Computed values

Experimentally, RuSi (P213) has a = 4.7 Å (cubic, T^4) and a density of 8.25 g/cm³ (FeSi type).
Task: estimate the GGA-PBE result for FeSi-type RuSi.
Answer: lattice constant a 4.735 Å, density 8.080 g/cm³, mean distance to the nearest neighbour 2.392 Å and shortest distance from Ru to another atom 2.392 Å

Q: What does GGA-PBEsol give for Sr2RuNbO6 [P4/mmm] (+2% uniaxial strain along [001])?
A: The lattice constant a is 5.570 Å, the lattice constant c is 4.050 Å, the density is 6.148 g/cm³, the mean distance to the nearest neighbour is 2.135 Å, the shortest distance from Ru to its first shell of neighbours is 1.992 Å and the longest distance from Ru to its first shell of neighbours is 2.025 Å.

Task: estimate the PBE+D3(BJ) result for Ta₂W₂Se₅Te₃ [P3m1] (ε_biax = -0.75% in the (0001) plane).
Answer: lattice constant a 3.382 Å, lattice constant c 26.43 Å, density 9.562 g/cm³, mean distance to the nearest neighbour 2.632 Å, shortest distance from Se to its first shell of neighbours 2.542 Å and longest distance from Se to its first shell of neighbours 2.586 Å

Task: estimate the GGA-PBE result for Hf₃P₂S₃ [P6̄2m] (ε_biax = -0.5% in the (0001) plane).
Answer: lattice constant a 7.077 Å, lattice constant c 3.575 Å, density 7.427 g/cm³, mean distance to the nearest neighbour 2.562 Å, shortest distance from Hf to its first shell of neighbours 2.481 Å and longest distance from Hf to its first shell of neighbours 2.803 Å